Computed values

When AgP15 (space group P-1) is calculated with r2SCAN+rVV10, the rms displacement at 298 K (Ag, a) is 0.157 Å, the rms displacement at 298 K (Ag, b) is 0.143 Å, the rms displacement at 298 K (Ag, c) is 0.143 Å, the rms displacement at 298 K (P, a) is 0.111 Å, the rms displacement at 298 K (P, b) is 0.102 Å and the rms displacement at 298 K (P, c) is 0.118 Å.

When O'3-NaMnO2 is calculated with r2SCAN+U, the rms displacement at 298 K (O, a) is 0.089 Å, the rms displacement at 298 K (O, b) is 0.066 Å and the rms displacement at 298 K (O, c) is 0.087 Å.